Calculated properties

Q: What does rev-vdW-DF2 give for an ordered monolayer of the carboxylic acid C13H26O2 (R-COOH → RCOO* + ½ H2, R = dodecyl) on clean Cu(111) (4.55 molecules per nm², 1 per cell) (remark: this kind of calculation missed its lab check; such changes were mostly too negative)?
A: The ΔWF upon coating is -1.07 eV.

Task: estimate the HSE result for Ni at the In position in c-In2O3 (charge -1, spin 1, on the In site with 6 O at a mean 2.18 Å, about S6 symmetry, nucleus: Ni with 6 O at 2.15 Å, part of the defect and with the most spin) (remark: not checked against measurements).
Answer: CQ(⁶¹Ni) -3.10 MHz and asymmetry of the EFG tensor 0.00

Q: What does ωB97M-V//ωB97X-D3(BJ) give for gaseous Ge(CH2SiMe3)Cl3 (name: trichloro(trimethylsilylmethyl)germane)?
A: The carbon 2p content of the orbital vacated by vertical electron removal is 57 %, the chlorine 3p content of the orbital vacated by vertical electron removal is 22 %, the silicon 3p content of the orbital vacated by vertical electron removal is 10 %, the hydrogen 1s content of the orbital vacated by vertical electron removal is 5 % and the RMS radius of the orbital vacated by vertical ionization is 2.6 Å.

Task: estimate the r²SCAN result for NbRhP [Pnma] (axes b < a < c).
Answer: unit-cell edge length a 6.344 Å, b-axis length 3.748 Å and c 7.157 Å

Task: estimate the optB88-vdW//rev-vdW-DF2 result for CHCN adsorbed on the Mo (110) facet (remark: the same calculation in rev-vdW-DF2 missed its lab check).
Answer: formation energy (gas-phase references: CH4, NH3, H2) 1.62 eV

Task: estimate the HSE06 ΔSCF on r²SCAN geometries result for an O atom (neighbours Ga at 1.87 Å (which has 4 O), Ga at 1.89 Å (4 O), Ga at 1.90 Å (5 O); 2.65 Å from the defect) at an O vacancy (charge 0; the missing O was bonded to 3 Ga; nearest metals Ga at 1.5 Å, Ga at 1.6 Å, Ga at 2.5 Å, Ga at 3.3 Å and Ga at 3.3 Å) in amorphous form of Ga2O3 (remark: not checked against measurements; a learned potential made the glass).
Answer: O 1s XPS binding energy shift vs. the mean over O atoms in the defect-free film 0.55 eV

Task: estimate the r²SCAN+SOC + Boltzmann transport with a constant mean free path result for Nb3Si2 [P4/mbm] (r2SCAN structure) (remark: not checked against measurements).
Answer: transverse orbital magnetoresistance Δρ/ρ at Bλ = 100 T nm (averaged over three axes) 2.5 %, transverse orbital magnetoresistance Δρ/ρ at Bλ = 1000 T nm (averaged over three axes) 49 %, orbital Δρ∥/ρ0 averaged over three axes at Bℓ = 100 T·nm 0.70 % and orbital Δρ∥/ρ0 averaged over three axes at Bℓ = 1000 T·nm 9.2 %

Task: estimate the HSE06 ΔSCF on r²SCAN geometries result for a Zn atom (with a share of the trapped electrons; neighbours O at 1.94, 1.99 and 1.99 Å; nearest metal In at 2.58 Å; 2.2 Å from the defect) at an O vacancy holding one H (charge -1; as H on metal; the missing O was bonded to 1 In and 3 Zn; nearest metals In at 1.4 Å, Zn at 2.2 Å, Zn at 2.4 Å, Zn at 3.0 Å and In at 3.2 Å) in amorphous form of InGaZnO4 (remark: not checked against measurements; a learned potential made the glass; metals trap two of the electrons, and in HSE06 such forms are almost never as stable as charge +1; includes a lasting rearrangement of the glass; without the cell's charged background, about 0.2 eV higher per unit of positive charge).
Answer: Zn 2p XPS binding energy shift vs. the mean over Zn atoms in the defect-free film -0.58 eV

Task: estimate the r²SCAN result for cubic NiAl [Pm-3m, cubic] (under a constant hydrostatic pressure of 8 GPa, in tension along [111], other stresses relaxed, stress and strain counted from the hydrostatic state) (remark: past the first instability in r2SCAN).
Answer: true axial stress σt under 30% tensile strain 30.6 GPa and true axial stress σt under 32.5% tensile strain 30.0 GPa

Task: estimate the optB88-vdW//rev-vdW-DF2 result for surface decomposition of CH3Br* to CH3* + Br* on the Si termination of TaSi2(10-12) (remark: the same calculation in rev-vdW-DF2 missed its lab check).
Answer: activation barrier relative to the adsorbed reactant 0.84 eV and apparent activation barrier, referenced to the gas-phase reactant 0.38 eV

Task: estimate the scalar-relativistic r²SCAN result for a free pair of neutral krypton and niobium atoms (lowest electronic state found, positive if the Nb end is positive).
Answer: dipole moment at a separation of 0.3 Å -1.79 D, dipole moment at a separation of 0.35 Å -0.85 D, dipole moment at a separation of 0.4 Å -0.92 D, dipole moment at a separation of 0.45 Å 0.35 D, dipole moment at a separation of 0.5 Å -0.99 D and dipole moment at a separation of 0.6 Å -1.27 D

Q: What does RPBE ΔSCF on r²SCAN+rVV10 geometries give for a C atom (in CH3Al; bonded to 3 H and Al) of reacted AlHMe2 (split into CH3Al (on Ir and O), H (on Ir) and CH3 (on O)) on Ir(111), with a quarter layer of O in fcc hollows (2×2) (coverage 0.98 per nm²) (remark: not checked against measurements; other products may be lower)?
A: The core-level C 1s binding-energy shift (relative to C bonded to 3 H and Al in gaseous AlHMe2, after adding the adsorbate-free surface's work function) is -1.00 eV.

Task: estimate the HSE06 ΔSCF on r²SCAN geometries result for an O atom (neighbours Ga at 1.84 Å (which has 3 O), Ga at 2.02 Å (5 O), In at 2.05 Å (5 O); 2.91 Å from the defect) at an O vacancy holding one H (charge -1; as H on metal; the missing O was bonded to 2 In and 1 Ga; nearest metals Ga at 1.9 Å, In at 2.2 Å, In at 2.5 Å, In at 3.5 Å and In at 3.7 Å) in amorphous 3:1:1 indium-gallium-zinc oxide (remark: not checked against measurements; a learned potential made the glass; it may ionize in a larger cell; metals trap two of the electrons, and in HSE06 such forms are almost never as stable as charge +1; without the cell's charged background, about 0.2 eV higher per unit of positive charge).
Answer: O 1s XPS binding energy shift vs. the mean over O atoms in the defect-free film -0.31 eV

Task: estimate the HSE06 on r²SCAN geometries result for an O atom (bonded to 4 In; 3.79 Å from the defect) at an O vacancy holding one H (charge +1; as H on metal; the missing O was bonded to 3 In; nearest metals In at 2.0 Å, In at 2.3 Å, In at 2.4 Å, In at 3.1 Å and In at 3.6 Å) in amorphous In-Ga-Zn oxide (In:Ga:Zn = 10:1:1) (remark: such values missed their lab check; a learned potential made the glass).
Answer: oxygen-17 quadrupolar coupling C_Q -3.09 MHz

Q: What does r²SCAN+rVV10 on rev-vdW-DF2 geometries give for an ordered monolayer of the carboxylic acid C5H10O2 (R-COOH → RCOO* + H*, R = butyl, H* on a surface anion) on pristine (101) face of TiO2 in the anatase structure (remark: this kind of calculation missed its lab check; at one density or more, protons moved, so the layer isn't quite the equation's product)?
A: The coverage Γ of lowest E per molecule (tested at 2.58, 3.45 and 5.17) is 2.58 molecules/nm².

Q: What does r²SCAN+rVV10 give for the 4-formula-unit SrTiO3 perovskite supercell with 1 Sc substituted for Ti and 1 F for O (lowest arrangement found, stress-free, space group P1) (remark: not checked against measurements)?
A: The ECoN(Ti) is 5.7, the maximum titanium offset with respect to its site in the ideal structure is 0.15 Å, the average Sc bond length is 2.061 Å, the minimum bond length around Sc is 2.013 Å, the ECoN(Sc) is 6 and the maximum scandium offset with respect to its site in the ideal structure is 0.08 Å.

Task: estimate the PBE0-D3(BJ)/SMD//B3LYP-D4 result for the aqueous cleavage of the Ti-O bond of TiF3-OTi(OH)3 (a cluster model of TiO2) by HF with H3O⁺ (3 further explicit waters, etchant at 1 mol/L, its parts already together, a path on which the metal first binds the new group) (remark: this method missed its lab check; includes the metal's uptake of water; the metal may hold too few waters; forms with a further bridge, which can be much lower, were left out).
Answer: Gibbs free energy of the reactant complex relative to the separated reactants at 25 °C -22.5 kJ/mol, Gibbs free energy of the first transition state (Ti-F bond formation and H transfer) relative to the separated reactants at 25 °C -4.9 kJ/mol, ΔG of the intermediate vs. separated reactants (bond intact, new ligand other than H2O on the metal, 25 °C) -49.5 kJ/mol, ΔG(isolated reactants → transition state 2) for cleavage of the Ti–O bond at 25 °C -8.2 kJ/mol and Gibbs energy ΔG of the post-reactive complex relative to the reactants at infinite separation (25 °C) -24.1 kJ/mol

Q: What does r²SCAN+rVV10 give for a perovskite cell of 8 BaTiO3 units with 2 of its titanium atoms replaced by zirconium (one quasi-random cell, stress-free, space group Cm, pseudocubic axes a ≤ b ≤ c) (remark: not checked against measurements)?
A: The lattice parameter along the a axis is 4.035 Å, the cell length b is 4.035 Å, the c is 4.120 Å, the formula unit volume Vfu is 67.07 Å3, the average inter-octahedral bond angle at the shared anions is 172.7 ° and the maximum deviation of the cell angles from 90° is 0.2 °.

Task: estimate the ωB97M-V//ωB97X-D3(BJ) result for gaseous Ta(OEt)3 (name: triethoxotantalum).
Answer: tantalum 5d content of the orbital vacated by vertical electron removal 58 %, tantalum 6s content of the orbital vacated by vertical electron removal 39 % and RMS radius of the orbital vacated by vertical ionization 1.7 Å

Task: estimate the r²SCAN+rVV10 result for the reaction H2O(g) → O(surface) + H2(g) on O adsorbed on clean W(110), coverage 1.2 nm⁻² (0.85 nm² cell) (remark: this method missed its lab check).
Answer: ΔEr averaged over coverage from 0 to this value -2.01 eV

Task: estimate the GGA-PBEsol result for the band of the bend of SiH bonded to three Si (the higher in wavenumber of 2 such; one mode per cell) at the reacting site after the step BH3(g) + H* → BH2* + H2(g) (at a surface Ge atom next to Si) on hydrogen-terminated Si(001) 2×1 surface (2.4 nm² cell) (remark: not checked against measurements; the product may have lower forms; rough, from few k-points).
Answer: integrated IR absorption intensity per cell, summed over both in-plane polarisations 340 km/mol

Task: estimate the HSE06+rVV10 on r²SCAN+rVV10 geometries result for single Ag atom on suspended 1H-MoS2 monolayer with a 21.8° 5-7 tilt grain boundary having Mo-Mo bonds (remark: the same calculation in r2SCAN+rVV10 missed its lab check).
Answer: adsorption energy at the most stable site, relative to the isolated atom (positive = bound) 2.53 eV, energy at the penetration transition state, referenced to the free atom 0.21 eV, energy relative to an adatom on the pristine sheet at its deepest site -1.81 eV and energy of the penetration transition state referenced to the adatom on the pristine sheet 0.93 eV

Task: estimate the ωB97M-V//PBE0-D3(BJ) result for the gas-phase reaction Ta(NEt2)5 → TaH(NEt2)4 + EtN=CHMe (remark: not checked against measurements).
Answer: enthalpy of activation at 298 K (one step) 156.3 kJ/mol, Gibbs activation energy of the one-step reaction at 298 K and 1 bar 155 kJ/mol, Gibbs activation energy of the one-step reaction at 500 K and 1 bar 155 kJ/mol and Gibbs activation energy of the one-step reaction at 700 K and 1 bar 156 kJ/mol

Q: What does RPBE give for the Ta-terminated rock-salt TaN(111) / C11b MoSi2(110) junction (listed from the bottom up, matched at 7:3 surface cells, strained by up to 2.6%, each crystal's close-packed rows turned from the last one's by 19°) (remark: the same calculation in r2SCAN missed its lab check; an idealized interface)?
A: The work of adhesion between TaN (bottom) and MoSi2 (top) is 4.17 J/m2.

Q: What does r²SCAN ΔSCF give for a Mo atom (bonded to 2 O at 2.06 to 2.23 Å and 7 Mo at 2.60 to 3.25 Å; 2.9 Å from the defect's centre; in the electrode's outer plane) at a Mo vacancy (0.3 Å outside the electrode's outer plane) in a stack of amorphous Al2O3 sandwiched between Mo(110) electrodes with 6.2 additional O atoms/nm² (remark: atoms' shifts narrowly missed their lab check; one small model of the interface; the stack has a lower, rebuilt form)?
A: The XPS binding energy of Mo 3d5/2 with respect to the Fermi level, calibrated to a single experimental line is 228.13 eV and the Mo 3d XPS chemical shift from the mean line of the electrode interior in the defect-free stack is 0.06 eV.

Task: estimate the r²SCAN-D4//PBE0-D3(BJ) result for the gas-phase reaction AlMe2Cl → AlMeCl + Me (remark: not checked against measurements).
Answer: bond dissociation enthalpy at 298 K 320.3 kJ/mol

Task: estimate the HSE06 on r²SCAN geometries result for an H atom (neighbours Ga at 1.68 Å (which has 4 O), Ga at 1.70 Å (4 O); nearest O at 2.47 and 2.52 Å) at an O vacancy holding one H (charge 0; as H on metal; the missing O was bonded to 1 In and 2 Ga; nearest metals Ga at 1.6 Å, Ga at 1.7 Å, In at 2.9 Å, Ga at 3.1 Å and Ga at 3.2 Å) in amorphous In-Ga mixed oxide with a molar In-to-Ga ratio of 1:2 (remark: not checked against measurements; a learned potential made the glass; this form is never the stable one in HSE06).
Answer: isotropic hyperfine constant A_iso of ¹H 7.1 MHz, principal hyperfine parameter Aii of ¹H (smallest in magnitude) 6.4 MHz, ¹H hyperfine interaction along the principal axis of second-strongest coupling 6.5 MHz and principal ¹H hyperfine coupling constant of greatest magnitude 8.6 MHz

Q: What does rev-vdW-DF2 give for Hf(NH)I adsorbed on Hf/N-terminated HfN(100) (remark: this method missed its lab check; the program warned about an electronic state)?
A: The ΔE_form (ref. Hf(s), HI(g), NH3(g), H2(g)) is -3.33 eV.

Q: What does r²SCAN give for a Ga atom (bonded to 4 O; 3.40 Å from the defect) at an O vacancy holding one H (charge -1; as H on metal; the missing O was bonded to 2 Ga and 1 Zn; nearest metals Zn at 1.2 Å, Ga at 1.8 Å, Ga at 2.2 Å, Zn at 3.1 Å and Zn at 3.6 Å) in amorphous 1:3:2 indium-gallium-zinc oxide (remark: not checked against measurements; a learned potential made the glass; metals trap two of the electrons, and in HSE06 such forms are almost never as stable as charge +1; includes a lasting rearrangement of the glass; without the cell's charged background, about 0.2 eV higher per unit of positive charge; with the core hole its sign may differ)?
A: The initial-state gallium 1s core-electron binding energy minus its mean value in the film without defects is 0.20 eV and the initial-state ΔBE(Ga 1s) vs. the same atom without the defect is 0.45 eV.

Task: estimate the a collision-limit estimate on ωB97M-V//PBE0-D3(BJ) with Lindemann falloff result for the gas-phase reaction Al(CH3CH(CH2)CH3)2(hfac) → Al(CH3CH(CH2)CH3)(hfac) + CH3CH(CH2)CH3 (hfac: hexafluoroacetylacetonate) (remark: not checked against measurements).
Answer: log10 of the upper limit to the rate constant in s⁻¹ at 300 °C in 100 Pa of N2 -0.8

Task: estimate the RPBE//rev-vdW-DF2 result for the reaction Ti(N(CH3)2)2Cl2* + Si* → Ti(N(CH3)2)2Cl* + SiCl* on Si-terminated C54-TiSi2(111) (remark: this method puts whole depositions too far uphill; the surface itself rearranges).
Answer: reaction energy with each species adsorbed separately 0.27 eV

Q: What does r²SCAN+rVV10 give for monoclinic (P21/c) ZrO2 with Mg on 6.25% of the cation sites and compensating vacancies on 3.12% of the O sites (clamped to the polar phase's (001) plane at +2% biaxial strain, in its own lowest orientation, one quasi-random Zr30Mg2O62 cell) (remark: not checked against measurements)?
A: The tr(ε^S)/3 (static, relative) is 18.8, the out-of-plane static dielectric constant at constant strain, long and twofold axes lying in the film plane is 20.5, the tr(ε∞)/3 is 4.72, the lowest principal clamped static permittivity ε^S is 16.4, the intermediate principal static κ at fixed strain is 19.5 and the largest eigenvalue of the static dielectric tensor at fixed strain is 20.5.